DFT results

MACE-MPA-0 (machine-learned potential) gives Y4Te3SeS3 (space group C2) (remark: doubtful: the cell and its end members may not have kept one structure) an energy of mixing from Y4Te3S4 and Y4Te3Se4 in the C2/m structure of 3.274 meV/atom.